Calculated properties

Within HSEsol, the V_C⁰ defect in CHf₂Sn (R-3m, rhombohedral) (28-atom supercell) (remark: doubtful: the average over energy may be far from the value at the Fermi level itself, and can even change the other way) is found to have an electronic density of states near the Fermi level (within about 0.4 eV) of 0.351 states/eV per atom.

ClCs₅F₄ (C2/m, monoclinic) was studied in PET-MAD-S 1.6 (machine-learned potential), where its compression modulus equals 20 GPa.

The (10-10) surface of VMoSi (P-62m) (17.2 Å film) was studied in r2SCAN+SOC, where its electronic density of states near the Fermi level (within about 0.2 eV) equals 0.608 states/eV per atom.

Within HISS, the V_O⁰ defect (site 3 of 3) in a sheet of MnMoO₆Te (36-atom supercell) is found to have a theoretical maximum bandgap in the neighbourhood of the Fermi energy of 2.532 eV, a theoretical energy of the lowest unoccupied state relative to the highest occupied state of 2.532 eV, a cell spin magnetic moment of 20 μB and a maximum atom-resolved spin moment of 4.461 μB.

Within DFT (PBEsol), NiPtV₃ (Cmcm, orthorhombic) is found to have an electronic density of states near the Fermi level (within about 0.4 eV) of 0.912 states/eV per atom.

CdSTe₂Zn₂ (Cm, monoclinic) was studied in r2SCANh, where its theoretical band gap equals 1.60 eV.

The (001) surface of YCo4Sn6 (I-42m) (4.6 Å film) was studied in DFT (PBEsol), where its theoretical band gap equals 0.00 eV.

Within PBEsol+DMFT, MgNi₂P₂ (I4/mmm, tetragonal) is found to have a largest long-lived d-shell local moment in the paramagnetic state of 0.049 μB and a largest instantaneous d-shell magnetic moment of 0.954 μB.

Within BLYP, Rh₇Ru (Fm-3m, cubic) is found to have an electronic density of states near the Fermi level (within about 0.4 eV) of 1.342 states/eV per atom.

HgMgS₂(010) surface (Pna2₁, orthorhombic) (12.2 Å thick layer) was studied in PET-OMat-S (machine-learned potential), where its surface energy per unit area equals 0.30 J/m^2.

Within DFT (r2SCAN), the V_Hf⁰ defect in AlHfO₆Sr₂ (Fm-3m, cubic) (40-atom supercell) is found to have a mean radial displacement of the defect's first coordination shell (positive outward) of 0.070 Å and a largest host-atom relaxation distance of 0.239 Å.

The V_Hf⁰ defect (site 1 of 4) in a sheet of Hf₄SSe₉Ti (30-atom supercell) was studied in DFT (PBEsol) (remark: doubtful: the moment doesn't fit the electron count, so bands are partly filled on this k-mesh), where its theoretical maximum bandgap in the neighbourhood of the Fermi energy equals 0.345 eV and its theoretical energy of the lowest unoccupied state relative to the highest occupied state equals 0.000 eV.